Formula, Symmetry, Method, Result
Ti6Fe5Co, Cmmm, r2SCAN meta-GGA, product of resistivity and electron mean free path along the least favourable axis 19.8 ×10⁻¹⁶ Ω m²; degree of transport spin polarisation 6 %
C9H5O5Re, No. 2, r2SCAN+rVV10, minimum hydrogen–oxygen bond distance d_min 1.02 Å; minimum hydrogen–carbon bond distance d_min 1.08 Å; minimum carbon–oxygen bond distance d_min 1.16 Å; C–C nearest-neighbor distance 1.41 Å; minimum rhenium–carbon bond distance d_min 1.90 Å